r2SCAN meta-GGA run on ZnFe₁₄V [Cmmm] finished: ΔE_f = -0.03 eV/atom
r²SCAN+rVV10 shifted to the HSE06 gap run on Sr₂Cs₃I₂Cl₅ [I4/mmm] finished: ordinary-ray index of refraction at a wavelength of 589 nm = 1.71, refractive index at 589 nm for light polarized along c = 1.73
r2SCAN meta-GGA run on ordered Sr₀.₅Ca₀.₅B₆ [P4/mmm] finished: average net Bader charge per Sr atom = 1.55 e, average net Bader charge per Ca atom = 1.58 e, average net Bader charge per B atom = -0.26 e
r2SCAN meta-GGA run on MnGe₂ [I4/mcm] finished: ΔE_f = 0.07 eV/atom
r2SCAN meta-GGA run on SnPtZr [P6₃mc] finished: Zr-4d N(E_F) per eV per Zr atom = 0.27, Pt-5d N(E_F) per eV per Pt atom = 0.088, Sn-5s N(E_F) per eV per Sn atom = 0.002, Sn-5p N(E_F) per eV per Sn atom = 0.056
r2SCAN meta-GGA run on Ag6Au2Sb [Immm] finished: unscreened plasma energy of the conduction electrons = 5.75 eV, lowest bare plasma energy over all polarisations = 5.07 eV, plasmonic figure of merit −ε′/ε″ at 633 nm = 1.3, opaque-surface solar absorptance α_sol = 26 %, daylight transmittance of a 10 nm film = 30 %, width of the photon-energy range with hyperbolic dispersion = 0.00 eV
r2SCAN meta-GGA run on Al₄ZnPd₃Y₂ [P4̄m2] finished: elastic stiffness constant C11 = 115 GPa, elastic stiffness constant C12 = 107 GPa, elastic stiffness constant C13 = 98.1 GPa, elastic stiffness constant C33 = 142 GPa, elastic stiffness constant C44 = 40.4 GPa, elastic stiffness constant C66 = 34.2 GPa
r2SCAN meta-GGA run on Au₉Pd₃Sr [C2/m] finished: unscreened plasma energy of the conduction electrons = 4.76 eV, lowest bare plasma energy over all polarisations = 4.16 eV, plasmonic figure of merit −ε′/ε″ at 633 nm = 0.32, opaque-surface solar absorptance α_sol = 38 %, daylight transmittance of a 10 nm film = 32 %, width of the photon-energy range with hyperbolic dispersion = 0.00 eV
r2SCAN meta-GGA run on ZrPd5Ge [P4/mmm] finished: Zr-4d N(E_F) per eV per Zr atom = 0.27, Pd-4d N(E_F) per eV per Pd atom = 0.13, Ge-4s N(E_F) per eV per Ge atom = 0.11, Ge-4p N(E_F) per eV per Ge atom = 0.38
r2SCAN meta-GGA run on Ir₃Ti₂Mg₂ [R3̄m] finished: plasma energy = 3.72 eV, root-mean-square Fermi velocity = 3.91 ×10⁵ m/s, ρλ = 15.3 ×10⁻¹⁶ Ω m², lowest free-carrier plasma energy = 2.82 eV, ħω_p (max) = 4.10 eV, figure of merit ρλ along the optimal transport axis = 12.9 ×10⁻¹⁶ Ω m²
r2SCAN meta-GGA run on AlMn₆Ge [P4/mmm] finished: ΔE_f = -0.14 eV/atom
r²SCAN+rVV10 run on La₅Sb₂NSe [P4/mmm] finished: NN La–N separation = 2.38 Å, NN La–Se separation = 2.92 Å, NN La–Sb separation = 3.34 Å
r2SCAN meta-GGA run on Zn₂Sc₆ON [Fm3̄m] finished: reflectivity at 450 nm = 53 %, reflectivity at 550 nm = 54 %, reflectivity at 633 nm = 51 %, reflectivity at 650 nm = 53 %
r2SCAN meta-GGA run on IrRh₂CaC [P4/mmm] finished: Rh 4d PDOS per atom integrated over occupied states = 8.3, Rh 4d-band center vs. E_F (occupied states) = -2.48 eV, Ir 5d PDOS per atom integrated over occupied states = 7.9, Ir 5d-band center vs. E_F (occupied states) = -2.86 eV, C 2p PDOS per atom integrated over occupied states = 3.3, C 2p-band center vs. E_F (occupied states) = -5.86 eV
r2SCAN meta-GGA run on Ba₈Ge₂Si [C2/m] finished: magnetic moment = 0.00 μB per atom
r²SCAN shifted to the HSE06 gap run on CrNaCs₂H₆ [P3̄m1] finished: zero-frequency electronic refractive index = 1.64, ε_∞ = 2.70, 589 nm refractive index = 1.67, static electronic birefringence = 0.002, birefringence Δn at 589 nm = 0.001, V-number = 30